Calculated properties

We ran r2SCAN+rVV10 on the etch step CF3I(g) → CF3 (on 1 Al and 1 O) + I (on 2 Al) (CF3I breaking its C-I bond) on bare (1-102)-oriented α-Al2O3 surface (simulation cell of 1.22 nm²) (remark: charges from the smooth valence density) and found that its transition-state Bader charge summed over all atoms of the incoming gas is -0.37 e and its sum of the Bader charges of the atoms from the gas phase (products adsorbed) is -0.24 e.
When O_i near a-Al2O3 on β-Ga2O3(-201) (0.7 Å into the β-Ga2O3 from interface 1, bonded to 1 Al + 1 Ga + 1 O at charge +1, bonded to 3 Al at charge -2) is calculated with TASK (remark: one site in one model; the defect moves or rebonds away from this site; its depth differs with its charge; the same calculation in HSE06 missed its lab check), the effective correlation energy U (negative for negative-U behavior), charge state 0 is 1.69 eV and the effective correlation energy U (negative for negative-U behavior), charge state -1 is 0.03 eV.
When the O-Hf pair (O_{N}–Hf_{Al}) in wurtzite AlN (P6_3mc) (charge +1, spin 1/2, about C1 symmetry, nucleus: Hf with 3 N at 1.99 to 2.10 Å and 1 O at 2.13 Å, part of the defect and with the most spin) is calculated with r2SCAN on HSE06 geometries (remark: hardly checked against measurements for such a metal; the orbital term is left out, and may be large; the isotropic part lacks core polarization), the A_iso(¹⁷⁷Hf) is 188 MHz and the dipolar ¹⁷⁷Hf hyperfine coupling constant T (A∥ = a_iso + 2T) is 25.9 MHz.
We ran r2SCAN on the H-La pair (H_{i}–La_{Hf}) in monoclinic HfO2 (charge 0, C1 symmetry, local vibrational mode: the highest of 2, mainly a stretch of O-H) and found that its mode kinetic energy fraction on the defect H is 0.94 and its fractional contribution to the kinetic energy of the mode from one oxygen atom located 0.98 Å from the defect hydrogen is 0.06.
When SiC (P6_3mc) (wurtzite-type, stretched along [2-1-10] with transverse and shear stresses relaxed to zero) is calculated with r2SCAN, the transverse strain perpendicular to the loading direction and to [0001] at 30% tensile strain is -7.0 %, the transverse strain perpendicular to the loading direction and to [0001] at 32.5% tensile strain is -8.1 % and the transverse strain perpendicular to the loading direction and to [0001] at 35% tensile strain is -9.3 %.
We ran r2SCAN-D4//ωB97X-D3(BJ) on the reactant complex of the gas-phase ligand exchange SiH3I + AlH3 → SiH4 + AlH2I (singlet) (remark: not checked against measurements) and found that its relative enthalpy at 298 K (vs. separated reactants) is -35.3 kJ mol⁻¹.
When a C atom (in C5H7NiO2; bonded to H and 2 C) of the adsorbed product of the step O-H* + Ni(acac)2 → O-Ni(acac)* + Hacac on (101) face of alpha-cristobalite SiO2 carrying 4.9 hydroxyls per square nanometre as single silanols (adsorbed at a surface density of 0.61 × 10¹⁴ per cm²) is calculated with r2SCAN ΔSCF on r2SCAN+rVV10 geometries (remark: its lab check passed, but had no case like this; the product may have lower forms), the C 1s BE (vs. E_vac of the adsorbate-free surface, one-point calibration to experiment) is 289.99 eV.
We ran a mean-field microkinetic model on rev-vdW-DF2 (worse than guessing on published processes) on thermal ALD of MoSi2 on Si-terminated tetragonal MoSi2(112) from MoH2Cp2, then SiH3Cl (doses: 10 Pa for 2 s then 100 Pa for 10 s, with 5 s purges) (remark: this model missed its lab check; growth from the precursor alone may be false; the model has no sink for the precursor's carbon, so any that stays limits growth; some by-products' volatility is assumed; saturation is unsure, as dense layers rebuild the surface; no growth of MoSi2; that may be false, as this functional puts deposition too far uphill) and found that its net Mo loading per cycle at T = 100 °C is 0.00 atoms/nm², its net Si loading per cycle at T = 100 °C is 0.00 atoms/nm², its net Mo loading per cycle at T = 200 °C is 0.00 atoms/nm² and its net Si loading per cycle at T = 200 °C is 0.00 atoms/nm².